We ran HSE06 on S on N's site next to interstitial H in wurtzite GaN (space group P63mc) (net spin 1 μB at charge +1 and 0 μB at charge 0, in a metastable form at charge +1) (remark: one charge is never the lowest (negative U); the pair isn't bound at some charges; such barriers missed their lab check, and real ones can be far lower) and found that its classical capture barrier from the configuration-coordinate curves (electron capture at charge +1) is 0.14 eV, its Marcus capture barrier (electron capture at charge +1) is 0.26 eV, its classical capture barrier from the configuration-coordinate curves (hole capture at charge 0) is 0.13 eV and its Marcus capture barrier (hole capture at charge 0) is 0.03 eV. We ran CCSD(T)//ωB97X-D3(BJ) on the gas-phase dissociative electron attachment e⁻ + AlCl2(dmp) → AlCl2 + dmp⁻ (dmp: 3-dimethylaminopropyl) (remark: not checked against measurements) and found that its thermochemical threshold energy at 0 K is 4.78 eV. We ran HSE06 on a C atom (bonded to 4 Si at 1.82 to 2.00 Å; 2.0 Å from the defect's centre; 0.3 Å into the 4H-SiC from the interface) at a Si dangling bond (backed by three C) (charge -1; at the interface) in a stack of SiO2 on 4H-SiC(1-100) (remark: one small model of the interface) and found that its intrinsic-atomic-orbital (IAO) charge of C (ground state) is -1.10 e. We ran HISS on the C-vacancy pair (C_Si–V_N) in beta-Si3N4 (N site with 3 Si ligands, mean bond length 1.74 Å, net spin moment 1 μB when the charge is 0 and 0 μB when it is -1, metastable geometry at charge 0) (remark: such values missed their lab check) and found that its emission width at 0 K (electron capture at charge 0) is 0.63 eV and its emission width at 0 K (hole capture at charge -1) is 0.78 eV. We ran r2SCAN+rVV10//rev-vdW-DF2 on (CH3)3CNH2 adsorbed on the Mo(110) surface precovered with 2.9 × 10^14 (CH3)3CN/cm² (in-plane cell area 1.75 nm²) (remark: the same calculation in rev-vdW-DF2 missed its lab check on clean surfaces) and found that its adsorption energy (negative if bound) is -0.55 eV. When the reaction Mg(dmpe)* + 2 Cl* → Mg vacancy + MgCl2(dmpe)(g) (dmpe = 1,2-bis(dimethylphosphino)ethane) at a top Mg atom (originally bonded to 5 Cl) on MgCl2(10-14) facet (surface area of 1.56 nm² per cell) is calculated with ωB97M-V//r2SCAN+rVV10 (remark: not checked against measurements), the desorption energy of the etch product is 3.54 eV. We ran PBEsol on the band of the bend of SiH bonded to three Si (10 modes per cell) at the reacting site before the step Si-H* + MoOCl4 → Si-MoOCl3* + HCl on Si(100)-(2×1)-H phase with all dimers doubly occupied as H–Si–Si–H (in-plane cell area of 1.2 nm²) (remark: not checked against measurements; rough, from few k-points) and found that its infrared intensity (per cell, summed over both in-plane directions) is 2900 km/mol. When Ti–O bond cleavage by F⁻ in the titanium silicate cluster model TiF3-OSi(OH)3 in aqueous solution (extra explicit waters: 3, etchant: 1 M, path: new group binds to the metal first) is calculated with ωB97M-V/SMD//B3LYP-D4 (remark: this method missed its lab check; includes the metal's uptake of water; the metal may hold too few waters; forms with a further bridge, which can be much lower, were left out), the Gibbs energy of the reactant complex relative to the separated reactants (25 °C) is -57.0 kJ/mol, the Gibbs energy of the first transition state relative to the separated reactants (Ti-F forms and 2 H transfers, 25 °C) is -18.6 kJ/mol, the Gibbs energy of the intermediate relative to the separated reactants (with the bond whole and a new group other than water on the metal, 25 °C) is -59.9 kJ/mol and the Gibbs energy of the product complex relative to the separated reactants (25 °C) is -64.7 kJ/mol. When an O atom (neighbours Ga at 1.92 Å (which has 5 O), Zn at 2.03 Å (4 O), In at 2.19 Å (4 O), In at 2.27 Å (6 O); 2.66 Å from the defect) at an O vacancy holding two H (charge 0; as two H on metals; the missing O was bonded to 1 In, 1 Ga and 1 Zn; nearest metals Ga at 1.7 Å, Zn at 2.1 Å, In at 2.2 Å, Zn at 3.4 Å and Ga at 3.5 Å) in amorphous In-Ga-Zn oxide (In:Ga:Zn = 2:1:2) is calculated with r2SCAN ΔSCF (remark: not checked against measurements; a learned potential made the glass), the core-level O 1s binding-energy shift (relative to its element's mean in the defect-free film) is 0.29 eV. When an O atom (bonded to 1 In, 1 Ga and 1 Zn; 2.71 Å from the defect) at an O vacancy holding one H (charge -1; as H on metal; the missing O was bonded to 2 In, 1 Ga and 1 Zn; nearest metals In at 1.7 Å, Ga at 1.8 Å, Zn at 2.3 Å, In at 2.5 Å and Zn at 3.8 Å) in amorphous In-Ga-Zn-O (In:Ga:Zn = 4:1:1) is calculated with r²SCAN (remark: not checked against measurements; a learned potential made the glass; metals trap two of the electrons, and in HSE06 such forms are almost never as stable as charge +1; without the cell's charged background, about 0.2 eV higher per unit of positive charge; with the core hole its sign may differ), the initial-state O 1s binding-energy shift (relative to its element's mean in the defect-free film) is 0.19 eV and the initial-state O 1s binding-energy shift (relative to the same atom without the defect) is -0.10 eV. When a bilayer of GaSe-type GaInSe2 (Se-Ga-In-Se from the bottom) on GaSe-type GaInSe2 (Se-In-Ga-Se from the bottom) in AbbA BaaB stacking (site letters run upward through the stack, cations lowercase and anions uppercase) is calculated with r2SCAN+rVV10 (remark: not checked against measurements), the interlayer spacing between the facing atomic planes is 3.272 Å and the interlayer breathing mode of rigid layers is 24.0 cm-1. When F on O's site next to Si on Zr's site in monoclinic ZrO2 (space group P21/c) (charge +1, at a 3-fold site of O, C1 symmetry, atom: the defect's F, with 2 Zr, 2 O and 1 Si as neighbours) is calculated with r²SCAN, the single-atom (Einstein) wavenumber (stiffest axis, with all other atoms held) is 360 cm-1, the single-atom (Einstein) wavenumber (middle axis, with all other atoms held) is 338 cm-1 and the single-atom (Einstein) wavenumber (softest axis, with all other atoms held) is 200 cm-1. When the reaction Ir(CH2CHCHCH2)(Cp)* → Ir(CH2CHCHCH2)* + (Cp)* on Ir(211) precovered with 7.7 NH per nm² (in-plane cell area 1.82 nm²) is calculated with RPBE//rev-vdW-DF2 (remark: any barrier to entering the layer is left out), the energy of the transition state relative to the gas-phase reactant is 2.80 eV. We ran r2SCAN+rVV10 on an O atom (in C13H17O4Zr; bonded to 2 O) of the adsorbed product of the step O-Zr(MeCp)2(OMe)* + O3 → O-Zr(MeCp)(OMe)(MeCpO3)* (earlier: Zr(MeCp)2Me(OMe) binds at O-H and loses Me as CH4) on α-cristobalite SiO2(101) surface with 4.9 single silanol groups per nm² (at a coverage of 0.61/nm²) (remark: the product may have lower forms) and found that its shortest bond length O-O is 1.42 Å, its longest bond length O-O is 1.47 Å and its height above the adsorbate-free surface's top heavy atom is 2.6 Å. When the reaction Ru(tmm)(CO)3* → Ru(CH2C(CH)CH2)(CO)3* + H* on Al-terminated RuAl(100) precovered with 22.3 Ru per nm² (1.61 nm² cell, tmm: trimethylenemethane) is calculated with harmonic transition-state theory on r2SCAN+rVV10//rev-vdW-DF2 (remark: the same calculation in rev-vdW-DF2 missed its lab check on clean surfaces' barriers; an adsorbed state may be short-lived; it may split as it lands; the program warned about an electronic state; the search may have missed a lower arrangement of the layer; may be too fast, as any rise to the separated fragments isn't counted), the log10 of the forward rate constant in s⁻¹ (200 °C) is 9.7, the log10 of the forward rate constant in s⁻¹ (300 °C) is 10.3 and the log10 of the forward rate constant in s⁻¹ (400 °C) is 10.7. When WBr5 on tetragonal WSi2(112), Si-terminated, precovered with CH3 (4.8 nm⁻²) (in-plane cell area 1.24 nm²) is calculated with optB88-vdW//rev-vdW-DF2 (remark: the same calculation in rev-vdW-DF2 missed its lab check on clean surfaces; the surface itself rearranges; the layer rearranges into a higher form than its reference, and a lower one may exist), the adsorption energy (negative if bound) is -0.77 eV and the change in adsorption energy from the clean surface (positive if weaker) is 2.62 eV.